Simulation summary

Be2ZnTe3 (No. 9) | Meep, on r2SCAN+rVV10 with the gap of HSE06 | wire-grid extinction ratio at 365 nm 0.8 dB | wire-grid transmittance at 365 nm 96 %